Task: estimate the r²SCAN result for ruthenium monosilicide in No. 221 (tensile axis [111], superimposed isotropic tension held at 2 GPa, remaining stresses relaxed, with the hydrostatically expanded crystal as the stress and strain reference).
Answer: separation of the ruthenium–silicon neighbours most extended by the load at 0% applied tensile strain 2.529 angstrom, separation of the ruthenium–silicon neighbours most extended by the load at 1% applied tensile strain 2.554 angstrom, separation of the ruthenium–silicon neighbours most extended by the load at 2.5% applied tensile strain 2.592 angstrom and separation of the ruthenium–silicon neighbours most extended by the load at 5% applied tensile strain 2.656 angstrom